Computed values

HSE predicts that BiScAl2O6 [R3, no. 146] (fixed BiFeAl2O6 cell) has a calculated bandgap energy of 4.18 eV. GGA-PBEsol predicts that Al2ScTaO7 [Cmmm, no. 65] has a calculated bandgap energy of 1.94 eV. Experiment gives ZnSe (P63mc) a band gap of 2.8 eV (wurtzite, 0 K, direct). LDA gives hexagonal zinc(II) selenide a calculated bandgap energy of 1.13 eV. LDA predicts that GeSi2C2Sn [Imm2] (-0.75% biaxial strain in the (010) plane) has a calculated bandgap energy of 0.00 eV. PW91 predicts that Mo9PtTiCu [P4mm] has a calculated bandgap energy of 0.00 eV. GW (G₀W₀@LDA) predicts that MoSeTe [P-3m1, no. 164] (-3.6% (0001) biaxial strain) (remark: doubtful) has a calculated bandgap energy of 0.78 eV. GGA-PBEsol gives NbMnGe [P-62m] a calculated bandgap energy of 0.00 eV. GGA-PBEsol gives Sr2TiNbO6 [P4/mmm] (+2.4% uniaxial strain along [001]) a calculated bandgap energy of 0.00 eV. HSE06@PBE gives Pb2BiTaO6 [Amm2, no. 38] a calculated bandgap energy of 2.37 eV. HSE06@PBE gives ordered Hg0.5Zn0.5S [P3m1, no. 156] (at 3 gigapascals) a calculated bandgap energy of 1.55 eV. GGA-PBE predicts that Sc2AgCu [P4mm, no. 99] (fixed Ti2AgCu cell) has a calculated bandgap energy of 0.00 eV. In experiments on MgTe (P63mc), the band gap is 3.49 eV (β, wurtzite, direct). GW (G₀W₀@PBE) gives wurtzite MgTe [P63mc] a calculated bandgap energy of 3.53 eV.